Computed values

Ba2CaTi3O9 [Amm2, no. 38] / MACE-MPA-0+D3(BJ) (machine-learned potential) / min. optical phonon freq. at Γ (imag. as negative): -74.29 cm^-1
Ga3AlP4 [Amm2, no. 38], 1.5 GPa / PBEsol / computed lowest direct bandgap: 1.461 eV
GeO2 (germania) [C2, no. 5] / PBEsol / crystallographic density Dx: 2.946 g/cm³ / a: 7.857 Å / unit-cell parameter b: 12.74 Å / lattice parameter c: 5.164 Å / β (conventional cell): 114.1 degrees [measured: GeO2 (α): density 6.239 g/cm³]
2H-copper indium oxide / HSE06 / computed lowest direct bandgap: 2.445 eV
NaH (sodium hydride) [Fm-3m, no. 225], uniaxial strain ∥ [001]: -1.2% / PBEsol / min. optical phonon freq. at Γ (imag. as negative): 514.6 cm^-1 / mean electronic dielectric constant ε∞: 3.246 / direction-averaged n(0): 1.802 / linear birefringence (e-ray index minus o-ray index): -0.009 [measured: unstrained NaH (Fm-3m): refractive index 1.47 (at 589 nm, 298 K)]
TiMoS5 [Pm, no. 6] / PBEsol / computed energy gap: 0.0 eV
HfWN [Cm, no. 8], in the TiWN lattice / r²SCAN / mean distance to the closest neighbouring atom: 2.060 Å / avg. NN distance at the Hf site (3 neighbors): 2.110 Å
SnSi2Ge3 [I-4m2, no. 119], +1% (001) biaxial strain / LDA / elastic strain energy: 1.899 meV per atom / average in-plane normal stress (+ tensile, − compressive): 1.326 GPa
MoSTe, atomically thin sheet / r2SCAN+rVV10 / computed energy gap: 1.1 eV
Ni2ZnGe [Fm-3m] / RPBE / density of states within about 0.2 eV of the Fermi energy: 0.556 states/eV per atom / Fermi velocity averaged over the Fermi surface: 5.579 10⁵ m/s
Sr2ZrTiO6 [I4/m, no. 87] / PBEsol / formation enthalpy: -3.3 eV per atom
ScVO2Se2 [P-6m2] / LDA / density of states within about 0.2 eV of the Fermi energy: 0.693 states/eV per atom / maximum site-projected spin moment: 0.000 μB